DFT results

[r2SCAN+rVV10] SiTeS4 [P1, No. 1]: density = 2.81 g/cm³, energy above competing phases = 23 meV/atom, cohesive energy = 3.62 eV/atom
[r2SCAN] CaCO3 [R3m, No. 160]: density = 2.93 g/cm³, energy above competing phases = 55 meV/atom, cohesive energy = 6.02 eV/atom; vs measured: CaCO3 (R-3c): cohesive energy = 2849.3 kJ/mol (298 K, standard enthalpy of atomisation); CaCO3 (calcite, R-3c): density = 2.72 g/cm³ (from specific gravity)
[r2SCAN+rVV10] YSbS3 [Pnma, No. 62], no spin: density = 4.63 g/cm³, cohesive energy = 4.57 eV/atom
[r2SCAN] Au2TiSi [Pmmn]: density = 12.00 g/cm³, energy above competing phases = 16 meV/atom, cohesive energy = 4.43 eV/atom, states at Fermi level = 0.33 per eV per atom
[r2SCAN] InWN3 [Pna2_1, No. 33]: density = 8.71 g/cm³, energy above competing phases = 95 meV/atom, cohesive energy = 5.17 eV/atom
[r2SCAN] AlSi3C3N [R3m, No. 160]: density = 3.23 g/cm³, energy above competing phases = 30 meV/atom, cohesive energy = 6.26 eV/atom
[r2SCAN+U] PdTiO2 [Pmma, No. 51]: density = 6.24 g/cm³, energy above competing phases = 46 meV/atom
[r2SCAN+U] CuCo2O3 [P3m1, No. 156]: density = 6.01 g/cm³, energy above competing phases = 66 meV/atom
[r2SCAN+rVV10] Er2TiS5 [Pnma, No. 62]: density = 6.03 g/cm³, energy above competing phases = 21 meV/atom
[r2SCAN] LiSr2LaBe2(CO3)6 [C2]: density = 3.38 g/cm³, energy above competing phases = 54 meV/atom, cohesive energy = 6.02 eV/atom
[r2SCAN] ReIrAl4 [F222]: density = 9.57 g/cm³, energy above competing phases = -39 meV/atom, cohesive energy = 5.50 eV/atom
[r2SCAN+U] FePdF4 [P-3, No. 147]: density = 4.56 g/cm³, energy above competing phases = 85 meV/atom, states at Fermi level = 0.08 per eV per atom
[r2SCAN] In2RuO5 [C2/c, No. 15]: density = 6.94 g/cm³, energy above competing phases = 93 meV/atom, cohesive energy = 4.67 eV/atom
[r2SCAN] SnO2 [I4/m, No. 87]: density = 5.53 g/cm³, energy above competing phases = 107 meV/atom, cohesive energy = 4.74 eV/atom; vs measured: SnO2 (P42/mnm): density = 6.95 g/cm³ (298 K), cohesive energy = 1381.1 kJ/mol (atomisation enthalpy at 298 K)
[r2SCAN+rVV10] PdScAlTe5 [P3m1, No. 156], no spin: density = 5.87 g/cm³, cohesive energy = 3.83 eV/atom, states at Fermi level = 0.271 per eV per atom
[r2SCAN+rVV10] ScNbF7 [I4/mmm, No. 139]: density = 3.88 g/cm³, energy above competing phases = -30 meV/atom, cohesive energy = 5.66 eV/atom
[r2SCAN] TlNdVN3 [P4/nmm, No. 129], no spin: density = 7.67 g/cm³, states at Fermi level = 0.094 per eV per atom
[r2SCAN] Y3N [P6_3/mmc, No. 194]: density = 4.84 g/cm³, energy above competing phases = 70 meV/atom, cohesive energy = 5.20 eV/atom, states at Fermi level = 0.53 per eV per atom
[r2SCAN] YSc4N5 [R-3m]: density = 4.68 g/cm³, energy above competing phases = 40 meV/atom, cohesive energy = 6.51 eV/atom
[r2SCAN] orthorhombic-I TiO2: density = 4.78 g/cm³, energy above competing phases = 87 meV/atom, cohesive energy = 6.69 eV/atom; vs measured: density = 4.14 g/cm³ (brookite, printed as specific gravity); TiO2 (phase not stated): cohesive energy = 6.47 eV per atom
[r2SCAN] Ca2MoCu [Immm, No. 71]: density = 3.69 g/cm³, energy above competing phases = 63 meV/atom, cohesive energy = 3.42 eV/atom, states at Fermi level = 0.65 per eV per atom
[r2SCAN+U] La2CoIrO6 [P21/c]: density = 8.25 g/cm³, energy above competing phases = -9 meV/atom
[r2SCAN] Y5Pt3 [Amm2, No. 38], no spin: density = 8.42 g/cm³, cohesive energy = 5.65 eV/atom, states at Fermi level = 0.684 per eV per atom
[r2SCAN+rVV10] La2Y2Te7 [P-4m2, No. 115], no spin: density = 6.39 g/cm³, cohesive energy = 4.76 eV/atom, states at Fermi level = 0.12 per eV per atom